{"formula": "amorphous In-Zn oxide (In:Zn = 1:2)", "case": "O atom (bonded to 4 Zn; 3.42 Å from the defect) at an O vacancy (charge +2; the missing O was bonded to 2 In and 2 Zn; nearest metals In at 2.2 Å, Zn at 2.2 Å, In at 2.3 Å, Zn at 2.8 Å and Zn at 3.4 Å)", "xc": "DFT (r2SCAN)", "remark": "such values missed their lab check; a learned potential made the glass", "¹⁷O quadrupolar coupling constant C_Q [MHz]": -3.32, "quadrupole asymmetry parameter η": 0.77}
{"formula": "hydroxylated monoclinic HfO2(-111), with 2.3 terminal OH and 2.3 bridging OH per nm²", "case": "band of the torsion of OH bonded to Hf (mixed with the Hf-O stretch of OH bonded to Hf; 3 modes per cell), 1.3 nm² cell", "xc": "r2SCAN+rVV10", "remark": "such values missed their lab check in r2SCAN+rVV10", "intensity-weighted mean harmonic frequency [1/cm]": 533, "ω_harm (D in place of H) [1/cm]": 402}